transition-state theory on r²SCAN+rVV10 (no better than guessing on published processes) run on (100)-oriented Si substrate (2×1, every dimer atom bonded to one H) relative to an amorphous SiO2 substrate (4.1 OH/nm²), initial uptake of dicarbonyl(methylcyclopentadienyl)(nitrosyl)molybdenum with no inhibitor, precursor pressure at the surface 10 Pa (remark: this method missed its lab check on sticking probabilities; first steps on ideal surfaces, not a film's selectivity; one patch of a glass that a learned potential made; the slab has a lower form; this approach missed its lab check on selectivity) finished: log10 of the uptake rate on H-terminated Si over that on SiO2 (150 °C) = -3.5, log10 of the uptake rate on H-terminated Si over that on SiO2 (250 °C) = -2.8, log10 of the uptake rate on H-terminated Si over that on SiO2 (350 °C) = -2.4